First-principles data

r²SCAN gives Aurivillius-phase PbBi2Ta2O9 (Cmc21) a ρ of 9.59 g/cm3, a signed distance to the hull of all other phases (positive above) of 6 meV per atom and an energy of cohesion of 5.75 eV/atom.

r²SCAN gives Ta3Ni2Si (Fd-3m) an average energy of a set of vacancies of 2.32 eV.